According to r2SCAN+rVV10, free-standing 2H-WS2 monolayer with an adsorbed Ca atom (remark: depends on the cell's size; not checked against measurements) has a binding energy of the free neutral atom to the sheet (positive if bound) of 1.32 eV.